First-principles data

* BiSb5Se6Te3 [P3m1, trigonal]: LDA (remark: doubtful: it includes the strain energy of another functional's geometry) E_form -0.18 eV/atom
* AgZn5 [P4/mmm, tetragonal]: PBEsol+D3(BJ) (remark: doubtful: it includes the strain energy of another functional's geometry) E_form 0.02 eV/atom
* C10H7I2NO3S [P-1, triclinic]: r²SCAN+D3(BJ) E_form -0.24 eV/atom
* Sr2SI2 [P-3m1, trigonal]: PET-OMat-S+D3(BJ) (machine-learned potential) E_form -2.11 eV/atom
* HfMnIrRh [F-43m]: LDA (remark: doubtful: it includes the strain energy of another functional's geometry) E_form -0.46 eV/atom
* Co3IrN [Pm-3m, cubic]: PBEsol E_form 0.08 eV/atom
* Pt2NiPdS8 [P-1, triclinic]: HSE06 (remark: doubtful: it includes the strain energy of another functional's geometry) E_form -0.31 eV/atom
* SrP2 [P21/m, monoclinic]: RPA@r²SCAN (remark: doubtful: it includes the strain energy of another functional's geometry) E_form -0.81 eV/atom